Computed values

SrPdF6 in R-3m by r2SCAN -> average high-frequency dielectric constant 2.921, mean long-wavelength refractive index 1.709, refractive index difference n_e − n_o 0.124
Mg5S4Se in I4/mmm by r2SCAN -> unit-cell parameter a 3.715 Å, unit-cell parameter c 26.23 Å, D_calc 3.017 g/cc, average nearest-neighbor distance 2.581 Å
LuScIn2N4 in P2/m by mBEEF -> average volume per atom 12.6 A^3/atom
L12 Pd₃Y in #221 by r2SCAN -> electron-phonon coupling constant λ 0.116, electron MFP at 300 K 25.95 nm
Na₂H₂S in #15 by LDA -> calculated minimum direct energy gap 3.674 eV
AuZr₂As₄ in #115 by HSE06 -> K_0 117 GPa
AlCu₂BS₄ in #82, (001)-plane biaxial strain: +1.6% by r2SCAN -> E_strained − E_unstrained 3.250 meV per atom, mean in-plane normal stress in the tension-positive convention 1.967 GPa
CdZnMg₄O₆ in #12 by DSH -> calculated energy gap 5.58 eV
MnGeAl in P4/nmm, on the lattice of MnCoAl by PBEsol+SOC -> calculated energy gap 0.00 eV
Pd₂Ta in #71, (100)-plane biaxial strain: -2.25% by r2SCAN -> frequency of the lowest Γ-point optical mode (negative values denote imaginary frequencies) 122.2 cm^-1
RhZrTi₄ in #123, cell parameters taken from Hf₄ZrRh by HSE06 -> calculated energy gap 0.00 eV
SrRbSbCl₆ in #149 by HSE06 -> formation energy from the elements -1.76 eV atom⁻¹
Mo₃WTi₄C₄ in #160 by r2SCAN+SOC -> formation energy from the elements -0.46 eV atom⁻¹
Al₄ScSb₄P in #82 by r2SCAN -> hole effective mass (harmonic mean over directions) 0.859 m_e, Hill shear modulus 22.27 GPa, VRH Young's modulus 59.16 GPa, single-crystal elastic constant C11 79.87 GPa, single-crystal elastic constant C12 43.03 GPa, single-crystal elastic constant C13 47.06 GPa
InAuPd₂ in #123 by r2SCAN -> frequency of the lowest Γ-point optical mode (negative values denote imaginary frequencies) 94.93 cm^-1, ρ_ph(300 K) in the ab plane 12.26 μΩ cm, c-axis resistivity due to electron-phonon scattering at 300 K 7.884 μΩ cm, electron-phonon coupling constant λ 0.142, electron MFP at 300 K 24.61 nm
Sn₇Ge₃PbSi in #156, pressure: 1.5 GPa by PBEsol (remark: without LO-TO splitting) -> highest-frequency Γ mode without LO–TO splitting 315 cm^-1
InCdNO in #26 by PBEsol -> frequency of the lowest Γ-point optical mode (negative values denote imaginary frequencies) 56.53 cm^-1
Sn₃P₄ in #215 by HSE06 -> calculated minimum direct energy gap 1.569 eV
Hf4SnC2As in P-6m2 by MACE-MPA-0 (machine-learned potential) -> average volume per atom 16.6 A^3/atom
IrMo₂Si₃ in #123, (110)-plane biaxial strain: +3% by HSE06 -> average volume per atom 13.7 A^3/atom
Y2ZrScP2 in Immm, -1.6% biaxial strain in the (001) plane by HSE06 -> average volume per atom 20.3 A^3/atom
DyHBr₂ in #194 by LDA+U -> average volume per atom 20.6 A^3/atom
Zn₂HgMgSe₄ in #156 by MACE-MPA-0+D3(BJ) (machine-learned potential) -> single-crystal elastic constant C44 13.31 GPa, polycrystalline Poisson's ratio ν (Hill average) 0.361, aggregate compressional wave velocity V_P 3.706 km s⁻¹, S-wave velocity of the polycrystalline material 1.726 km s⁻¹, θ_D from the mean sound velocity 197.3 K
HgZnMg₄O₆ in #12 by HSE06 -> average volume per atom 10.3 A^3/atom